At the r²SCAN+U level, the hexagonal FeInO$_{3}$(10-10) surface (space group P6$_{3}$/mmc) shows an IP of 5.8 eV.
According to r²SCAN+rVV10, the (0001) surface of Hg3TiO2F6 (space group R-3m) has an electron affinity at the semilocal level of 5.97 eV and an ionisation energy I at the semilocal level of 7.25 eV.
According to r²SCAN+rVV10, Ni2BiS (space group I4/mmm) has a net spin moment of 0.0 μB per atom.
According to r²SCAN, the Ga$_{2}$Te$_{5}$(110) surface (space group I4/m) has a surface energy γ of 0.2 J/m2.
According to r²SCAN, Zr$_{2}$N (space group Pmmn) has a shear modulus μ of 54 GPa and a Young's modulus of 145 GPa.
At the DD-RSH-CAM with spin-orbit coupling level, CaZrGeO$_{5}$ (space group P-1) shows a calculated excess of the smallest direct bandgap over the fundamental bandgap at the DD-RSH-CAM level of 0.07 eV.
At the r²SCAN+U level, Sr$_{2}$FeAl$_{3}$O$_{8}$ (space group P2$_{1}$) (remark: the magnetic order is undecided) shows a net spin moment of 0.0 μB per atom.
According to HSE06, Cu$_{2}$SiTe$_{3}$ (space group Cc) has a calculated minimum direct energy gap of 1.06 eV, a calculated E$_{g}$ (with SOC) of 0.82 eV, a mass density of 5.66 g/cm3 and an E$_{hull}$ (compound itself excluded from the hull) of -5 meV per atom. In experiments on Cu2SiTe3 (phase not stated), the density is 5.69 g/cm³ (X-ray density from lattice parameters).
At the r²SCAN level, Y$_{5}$Si$_{6}$ (space group Cmmm) shows a mass density of 4.41 g/cm3, an E$_{hull}$ (compound itself excluded from the hull) of 1 meV per atom, a cohesive energy of 5.25 eV atom⁻¹ and an electronic density of states at the Fermi level N(E$_{F}$) of 0.38 per eV per atom.
At the r²SCAN+U level, Ni16GeSi15O48 (space group P1) shows a site magnetic moment (max.) of 1.73 μB, a magnetization of 0.00 T and an energy of the lowest non-ferromagnetic order relative to the ferromagnetic state of -1 meV per magnetic atom.
At the r²SCAN level, a neutral oxygen vacancy in ordered AgIn$_{0.5}$Ga$_{0.5}$O$_{2}$ (space group C2/m) shows a total magnetic moment change ΔM upon vacancy formation of 0.00 μB.
According to band alignment in G0W0 (on r²SCAN's bands), the SnS$_{3}$(001) surface (space group P2$_{1}$/m) (remark: about 0.3 eV less on a face of like energy) has an E$_{CBM}$ − E(H⁺/H₂) at pH 7 (G0W0, vacuum energy scale) of -0.40 eV and a min(HER margin, OER margin) at pH = 7 (G0W0, lowest-energy facet) of -0.40 eV.
At the an optimally tuned hybrid (PBE-based) level, CaBiS2I (space group C2/m) shows a tuned percentage of short-range HF exchange of 46.8 % and a spread of the WF selected for tuning of 2.86 Å².
At the r²SCAN+rVV10 level, the Y$_{2}$OsC$_{2}$(101) surface (space group Pnma) shows a surface energy γ of 1.7 J/m2.
According to G₀W₀@r²SCAN, with spin-orbit coupling where it matters, averaged at 300 K, over all directions, ordered W$_{0.75}$Mo$_{0.25}$Se$_{2}$ (space group P-6m2) (start: r²SCAN, carriers: holes) has an average hole effective mass (G0W0) of 0.90 m_e.
According to the study of doping limits (r²SCAN, against HSE06's band edges), Mg$_{2}$ZnS$_{3}$ (space group Cmc2$_{1}$) has a lowest Fermi level attainable by p-type doping, referenced to the VBM of 0.23 eV and an upper limit of the Fermi level under n-type doping, measured down from the CBM of 0.28 eV.